rVV10 predicts that HfNbSe4 (P2/m) has a V/N of 24.1 A^3/atom.